First-principles data

AM05 predicts that Cs₂WOBr₅ (I4mm, #107) (remark: doubtful: it includes the strain energy of another functional's geometry) has a ΔH_f of -1.62 eV/atom.

r2SCAN+rVV10 predicts that MoPtPdNi (P4mm, #99) has a ΔH_f of -0.13 eV/atom.

DFT (PBEsol) gives Mn₃SiC (I4/mcm, #140) (remark: doubtful) a ΔH_f of -0.34 eV/atom.

r2SCAN+D3(BJ)-ATM predicts that La2Nb2O5S2 (I4/mmm) has a ΔH_f of -2.91 eV/atom.

DFT (PBEsol) predicts that CdHg₂SSe₂ (Cmc2₁, #36) has a ΔH_f of -0.32 eV/atom.

DFT (PBEsol) gives ScTiCo₂ (Fm3̄m, #225) a ΔH_f of -0.37 eV/atom.

HSE06 hybrid DFT gives Cd₃SnTe₄ (Pm3̄m, #221) (remark: doubtful: it includes the strain energy of another functional's geometry) a ΔH_f of -0.36 eV/atom.

r2SCAN meta-GGA gives rubidium nickel tribromide (RbNiBr₃) (P6₃/mmc, #194) (remark: not the ground state) a ΔH_f of -1.35 eV/atom.

r2SCAN+D3(BJ) gives Na₃HClF (C2/m, #12) (remark: doubtful: it includes the strain energy of another functional's geometry) a ΔH_f of -1.74 eV/atom.

DFT (PBEsol) predicts that TiNb₃MoNi (I4/mmm, #139) has a ΔH_f of -0.12 eV/atom.

DFT (PBEsol) gives Mn₃C₂ (R3̄c, #167) (remark: doubtful: two programs disagree under PBEsol) a ΔH_f of -0.09 eV/atom.

MS2 gives hafnium germanate (HfGeO₄) (I4₁/amd, #141) a ΔH_f of -2.80 eV/atom.